At the DFT-LDA level, PbBi₄S₇ (lead bismuth sulfide) in Cm (remark: doubtful: it includes the strain energy of another functional's geometry) shows an enthalpy of formation of -0.5 eV atom⁻¹.

According to HSE06 hybrid DFT, As₇B₃Ga₄ in R3m (-2% isotropic strain within the (0001) plane) has a strain perpendicular to the (0001) plane of 0.731 %.

According to DFT-LDA, D022 Al₃V in I4/mmm has a DOS within ~0.2 eV of E_F of 0.250 states/eV per atom and a mean magnitude of the group velocity on the Fermi surface of 2.017 10⁵ m/s.

According to WC, intermetallic LuPt₇ in Fm3̄m (remark: doubtful) has a DOS within ~0.2 eV of E_F of 1.031 states/eV per atom.

According to DFT (PBEsol), Ag2ZnSiS4 in Pc (+1.5% uniaxial strain along [001], other dimensions held) has an electron effective mass of 0.19 m_e.

At the DFT-LDA level, C6H10Te6 in C2 (at 6 GPa) shows a DOS within ~0.4 eV of E_F of 0.165 states/eV per atom.

At the MGGAC level, C5H11NO2 in P21/c (remark: doubtful) shows a harmonic average of the effective mass of holes over crystal directions of 5.067 m_e.

At the DFT-LDA level, HfNbCoSi₂ (hafnium niobium cobalt silicide) in I4̄m2 shows a computed band gap of 0.0 eV.

At the DFT (PBEsol) level, alpha-Hg in R-3m shows a DOS within ~0.2 eV of E_F of 0.323 states/eV per atom, an elastic stiffness coefficient c11 of 58.56 GPa, an elastic stiffness coefficient c12 of 38.46 GPa, an elastic stiffness coefficient c13 of 38.84 GPa and an elastic stiffness coefficient c33 of 31.16 GPa. In experiments on Hg (R-3m), the C11 is 36 GPa (rhombohedral, single crystal, 83 K), the C12 is 28.9 GPa (rhombohedral, single crystal, 83 K, adiabatic), the C13 is 30.3 GPa (trigonal, single crystal, solid mercury) and the C33 is 50.5 GPa (rhombohedral, single crystal, 83 K).

According to HSE06 hybrid DFT, CaScSb₂ (calcium scandium antimonide) in I4/mmm (+1.2% isotropic strain within the (001) plane) has a computed band gap of 0.0 eV.

At the HSEsol level, intermetallic URuIn₅ in P4/mmm (remark: not the ground state) shows a DOS within ~0.2 eV of E_F of 0.323 states/eV per atom, a spin polarization ratio near the Fermi energy of -2.39 % and a maximum atom-resolved spin moment of 2.555 μB.

At the HSE06 hybrid DFT level, SSeSn₂Te₂ in P1 (remark: doubtful: it includes the strain energy of another functional's geometry) shows an energy relative to the C2 ordering with 100% unlike pairs of 4.256 meV atom⁻¹.